ErPb7S8 (I4/mmm, No. 139), distant pair | PBEsol | shortest Er–Er distance 5.875 Å